Simulation summary

Calculations on the reaction Ir(MeCp)(chd)* → Ir(cyclo[CH2CHCHCHCHCH])(MeCp)* + H* on Ir(211) precovered with 7.7 NH per nm² (1.82 nm² cell, chd: 1,3-cyclohexadiene) with rev-vdW-DF2 (remark: this method missed its lab check on clean surfaces' barriers; an adsorbate's ring lies on the surface, and has nearly left its metal; the barrier may be far too high, as the path may not begin at the reactant's lowest pose; the barrier may be too low, as DFT didn't follow the whole path; DFT didn't follow the whole path) yield an activation barrier from the adsorbed reactant of 1.64 eV.
With optB88-vdW//rev-vdW-DF2, we obtain for the dissociation of adsorbed CH3CH2CH3 into adsorbed CH3CH2CH2 and H on the Si/Ti-terminated Ti5Si3(0001) surface (remark: the same calculation in rev-vdW-DF2 missed its lab check; the program warned about an electronic state) an activation barrier from the adsorbed reactant of 0.41 eV and an energy of the transition state relative to the gas-phase reactant of -0.10 eV.
Calculations on the reaction Al(CH3O)I* → Al(CH3O)* + I* on Al-terminated D023-ZrAl3(110) with rev-vdW-DF2 (remark: this method missed its lab check) yield an activation barrier from the adsorbed reactant of 0.44 eV.
Calculations on the elementary step SiBr3N(CH3)2* → N(CH3)2* + SiBr3* over Mo/Si-terminated MoSi2(110) (tetragonal phase) with optB88-vdW//rev-vdW-DF2 (remark: the same calculation in rev-vdW-DF2 missed its lab check; an adsorbate has partly split; only an estimate, as no saddle converged) yield an activation barrier from the adsorbed reactant of 1.01 eV.
With RPBE//rev-vdW-DF2, we obtain for the surface reaction (CH3)3CNH2_ads → (CH3)3CNH_ads + H_ads on Mo(110) with 1.7 × 10¹⁴ cm⁻² of preadsorbed C6H6 (cell cross-section 1.75 nm^2) an activation barrier from the adsorbed reactant of 1.04 eV.
With rev-vdW-DF2, we obtain for the reaction Zr(CH3)2Cp2* → Zr(CH3)Cp2* + CH3* on Si-terminated ZrSi2(021) (axes c < a < b) (remark: this method missed its lab check; the saddle is mainly another motion than the bond's breaking) an activation barrier from the adsorbed reactant of 0.62 eV and an energy of the transition state relative to the gas-phase reactant of -0.61 eV.
With optB88-vdW//rev-vdW-DF2, we obtain for the reaction Hf(CH3OH)(MeCp)2(NH2)* → Hf(MeCp)2(NH2)* + CH3OH* on Hf/N-terminated HfN(100) (remark: the same calculation in rev-vdW-DF2 missed its lab check) an activation barrier from the adsorbed reactant of 0.54 eV.
With RPBE//rev-vdW-DF2, we obtain for N2H4* dissociation to 2 NH2* on Ru(0001) pre-covered with 11.8 F atoms/nm² (cell cross-section 1.02 nm^2) an activation barrier from the adsorbed reactant of 1.69 eV, a reverse activation barrier from the separately adsorbed products of 1.06 eV and an energy of the transition state less that on the clean surface, both relative to the gas of 0.38 eV.
Calculations on the reaction Ti(CH3)Cp2* → Ti(CH3)(Cp)* + (Cp)* on Si-terminated C49-TiSi2(021) (axes a < c < b) with RPBE//rev-vdW-DF2 (remark: DFT didn't follow the whole path) yield an activation barrier from the adsorbed reactant of 1.57 eV.
With r²SCAN+rVV10//rev-vdW-DF2, we obtain for the reaction Rh(MeCp)(chd)* → Rh(cyclo[CH2CHCHCHCHCH])(MeCp)* + H* on Rh(211) precovered with 7.3 CO per nm² (1.78 nm² cell, chd: 1,3-cyclohexadiene) (remark: the same calculation in rev-vdW-DF2 missed its lab check on clean surfaces' barriers; the barrier may be too low, as DFT didn't follow the whole path; the slab's lower magnetic state isn't used) an activation barrier from the adsorbed reactant of 0.75 eV and an energy of the transition state relative to the gas-phase reactant of -2.15 eV.
Calculations on the reaction SiCHCH2* → CH2CH* + Si* on Al/Cu-terminated θ-CuAl2(101) with optB88-vdW//rev-vdW-DF2 (remark: the same calculation in rev-vdW-DF2 missed its lab check) yield an activation barrier from the adsorbed reactant of 0.81 eV.
With RPBE//rev-vdW-DF2, we obtain for the reaction SiCl* → Cl* + Si* on Co/Si-terminated CoSi2(110) an activation barrier from the adsorbed reactant of 1.21 eV.
Calculations on the reaction Al(C2H5)(EtCp)* → Al(EtCp)* + C2H5* on Al-terminated Ni2Al3(10-11) with r²SCAN+rVV10//rev-vdW-DF2 (remark: the same calculation in rev-vdW-DF2 missed its lab check; an adsorbate's ring lies on the surface, and has nearly left its metal; the barrier may be too low, as DFT didn't follow the whole path; the barrier may be far too high, as the path may not begin at the reactant's lowest pose) yield an activation barrier from the adsorbed reactant of 0.59 eV.
Calculations on the reaction OH* → H* + O* on Ru/Si-terminated CsCl-type RuSi(110) precovered with 12.3 Si per nm² (0.97 nm² cell) with rev-vdW-DF2 (remark: this method missed its lab check on clean surfaces' barriers) yield an activation barrier from the adsorbed reactant of 0.68 eV, a reverse activation barrier from the separately adsorbed products of 1.85 eV and an energy of the transition state less that on the clean surface, both relative to the gas of -1.01 eV.
With RPBE//rev-vdW-DF2, we obtain for the reaction SiH2F* → SiH2* + F* on Pt(111) (remark: only an estimate, as no saddle converged; further bonds break past the saddle; the top lies below the separated reactants or products) an activation barrier from the adsorbed reactant of 0.97 eV.
Calculations on bond scission AlH(CH3)2* → Al(CH3)2* + H* on Al/Ni-terminated NiAl(110) bearing 2.4 coadsorbed dimethylaminopropoxide (dmap) per nm² (1.64 nm² cell, dmap: 1-dimethylamino-2-propoxide) with optB88-vdW//rev-vdW-DF2 (remark: the same calculation in rev-vdW-DF2 missed its lab check on clean surfaces' barriers; the layer rearranges into a higher form than its reference, and a lower one may exist; an adsorbed state may be short-lived; the layer has a lower arrangement that the search missed; only an estimate, as no saddle converged; the top lies below the separated reactants or products) yield an activation barrier from the adsorbed reactant of -0.05 eV.
Calculations on the reaction cyclo[C(CH2CH3)(SiCl3)CHCHCHCH]* → cyclo[C(CH2CH3)(SiCl2)CHCHCHCH]* + Cl* on Ni/Si-terminated NiSi(010) (axes b < a < c) with r²SCAN+rVV10//rev-vdW-DF2 (remark: the same calculation in rev-vdW-DF2 missed its lab check) yield an activation barrier from the adsorbed reactant of 1.54 eV and an energy of the transition state relative to the gas-phase reactant of -0.96 eV.
Calculations on the reaction Ru(chd)(CO)3* → Ru(CO)3* + chd* on Al-terminated RuAl(100) precovered with 1.2 chd per nm² (1.61 nm² cell, chd: 1,3-cyclohexadiene) with optB88-vdW//rev-vdW-DF2 (remark: the same calculation in rev-vdW-DF2 missed its lab check on clean surfaces' barriers; a lower path may have been missed; DFT didn't follow the whole path) yield an activation barrier from the adsorbed reactant of 0.60 eV.
Calculations on C2H2* → 2 CH* on Si-terminated Mo3Si(110) with 11.8 nm⁻² of preadsorbed N (cell cross-section 1.35 nm^2) with optB88-vdW//rev-vdW-DF2 (remark: the same calculation in rev-vdW-DF2 missed its lab check on clean surfaces' barriers; the surface itself rearranges; the layer rearranges into a higher form than its reference, and a lower one may exist; the layer has a lower arrangement that the search missed; the layer rearranges into a lower form than its reference; may include a further rebuilding of the surface) yield an activation barrier from the adsorbed reactant of 1.46 eV and a reverse activation barrier from the separately adsorbed products of 1.92 eV.
Calculations on cyclo[CH(SiI2)CHCHCHCH]* → (Cp)* + SiI2* on the Sc/Si-terminated ScSi(010) surface (axes c < a < b) with optB88-vdW//rev-vdW-DF2 (remark: the same calculation in rev-vdW-DF2 missed its lab check; a reactant or product has no intact minimum; further bonds break past the saddle) yield an activation barrier from the adsorbed reactant of 0.48 eV.
Calculations on the reaction Ni(CH2CHCH2)2* → Ni(CH2CHCH2)(CH2CCH2)* + H* on Ni-terminated δ-Ni2Si(100) (axes b < a < c) precovered with 13.4 Si per nm² (1.05 nm² cell) with r²SCAN+rVV10//rev-vdW-DF2 (remark: the same calculation in rev-vdW-DF2 missed its lab check on clean surfaces' barriers; the surface itself rearranges; the barrier may be far too high, as the path may not begin at the reactant's lowest pose; DFT didn't follow the whole path) yield an activation barrier from the adsorbed reactant of 1.93 eV.
With r²SCAN+rVV10//rev-vdW-DF2, we obtain for the Al3Ta(110) surface reaction TaI2* → TaI* + I* (Al-terminated slab, 17.2 at./nm² of preadsorbed Al) (cell cross-section 1.4 nm^2) (remark: the same calculation in rev-vdW-DF2 missed its lab check on clean surfaces' barriers; the surface itself rearranges; an adsorbed state may be short-lived; the top lies below the separated reactants or products) an activation barrier from the adsorbed reactant of 0.19 eV.
With rev-vdW-DF2, we obtain for the reaction SiH3CH3* → CH3* + SiH3* on Si-terminated TaSi2(10-12) precovered with 3.9 N(CH3)2 per nm² (1.53 nm² cell) (remark: this method missed its lab check on clean surfaces' barriers; an adsorbed state may be short-lived; the layer rearranges into a higher form than its reference, and a lower one may exist; only an estimate, as no saddle converged) an activation barrier from the adsorbed reactant of 2.33 eV.
With rev-vdW-DF2, we obtain for the reaction Pt(CH3)2(CO)2* → Pt(CH3)2(CO)* + CO* on Si-terminated PtSi(011) (axes b < a < c) precovered with 2.5 H per nm² (cell cross-section 1.58 nm^2) (remark: this method missed its lab check on clean surfaces' barriers; it may split as it lands; only an estimate, as no saddle converged) an activation barrier from the adsorbed reactant of 0.38 eV.